Calculated properties

Crystal  Case  Theory  Remark  Result
unsupported 6-cation-layer Hf$_{0.5}$Zr$_{0.5}$O$_2$ (001) slab cleaved from the tetragonal P42/nmc phase  indexed using lattice parameters 3.6, 3.6 and 5.2 Å, alternating planes of hafnium and zirconium, uptake of 2 H$_2$O per 26 Å² cell on each face  HSE06 on r²SCAN+rVV10 geometries  not checked against measurements; it may have no barrier to the lower form; only metastable  E − E$_{ref}$ (ref.: bulk monoclinic P21/c with isolated H$_2$O at 0 K) 107.3 meV per cation
polar o-phase (Pca21) HfO$_2$ (100) film with 6 layers of metal ions and vacuum on both sides  c as the polar axis, uptake of 4 H$_2$O per surface in a 25 Å² cell  LDA on r²SCAN+rVV10 geometries  not checked against measurements  E − E$_{ref}$ (ref.: bulk monoclinic P21/c with isolated H$_2$O at 0 K) -425.8 meV per cation; polymorph energy of the bulk from which the slab was cut, measured from the monoclinic (P21/c) bulk 48.6 meV per cation